* orthorhombic BAl3P2As2 (Cmm2): rSCAN theoretical minimum direct band gap 1.173 eV
* orthorhombic LaSnO2Br (Fmm2): DFT-HSE06 theoretical band gap E_g 3.1 eV
* Mo4Cr3WMn4In4 (P-43m): DFT-r2SCAN (remark: doubtful) ΔH_f 0.2 eV per atom
* cubic RuIr3 (Pm-3m), on the lattice of FeIr3: r2SCAN+SOC theoretical band gap E_g 0.0 eV
* orthorhombic TlPbI3 (Cmcm): AM05 effective mass of electrons 0.33 m₀
* Lu2Pt5Si2 (P4/mmm): DFT-r2SCAN C33 288.7 GPa, C44 91.06 GPa, isotropic Poisson ratio (VRH) 0.339, longitudinal wave velocity of the polycrystalline aggregate 4.180 km/s, polycrystalline shear wave velocity 2.063 km/s, θ_D from the mean sound velocity 270.0 K
* hexagonal MgB2: MACE-MPA-0 (machine-learned potential) minimum optical phonon frequency ω_min at the Γ point (imaginary modes negative) 327.7 cm^-1
* trigonal Al5InN2As4 (P3m1): DFT-PBEsol reflectance (589 nm) 29.82 %, real part of the complex refractive index at 589 nm 3.373, k (589 nm) 0.318, real part of the complex refractive index at 193 nm 1.522, k (193 nm) 2.553
* orthorhombic TaWIrCo5 (Amm2): DFT-PBEsol ΔH_f -0.3 eV per atom
* orthorhombic Rb2PdPtO4 (Amm2), +1.2% biaxial strain in the (100) plane: PBEsol+DMFT largest lasting magnetic moment of any d shell in the paramagnetic regime 0.061 Bohr magnetons, maximum instantaneous local moment of a d shell 0.905 Bohr magnetons, quasiparticle mass enhancement factor m*/m_b 1.008
* tetragonal Mg4CdS4Te (I4/m): SG4 ΔH_f -1.1 eV per atom
* Zr2In (Cmcm), on the lattice of Ti2In: DFT-PBEsol N(E) within ~0.2 eV of E_F 0.775 states/eV per atom
* CuClI (P-1), -0.75% uniaxial strain along [100]: PBEsol+D3(BJ) N(E) within ~0.2 eV of E_F 0.593 states/eV per atom
* rhombohedral Mg2GaAl3O8 (R3m), +2.4% biaxial strain in the (10-10) plane: DFT-PBEsol theoretical band gap E_g 3.0 eV
* cubic TlPtF3 (Pm-3m): BLYP isotropic Poisson ratio (VRH) 0.418, longitudinal wave velocity of the polycrystalline aggregate 3.092 km/s, polycrystalline shear wave velocity 1.158 km/s, θ_D from the mean sound velocity 149.7 K
* trigonal Hf3Br2Cl4 (P3m1): r2SCAN+D3(BJ) volume per atom 22 Å^3/atom